Simulation summary

r²SCAN run on trigonal Cu3Ir2 (P-3m1), (0001) slab, slab: large finished: O adsorption energy (r2SCAN) = 0.30 eV, r2SCAN Ead(CO) = -1.04 eV, r²SCAN adsorption energy difference ΔE_O − ΔE_CO = 1.34 eV
r²SCAN run on tetragonal In4Hg2Pd5 (I4/mmm), (001) slab, slab: large finished: O adsorption energy (r2SCAN) = 1.85 eV, r2SCAN Ead(OOH) = 3.76 eV, r²SCAN adsorption energy difference ΔE_O − ΔE_OOH = -1.91 eV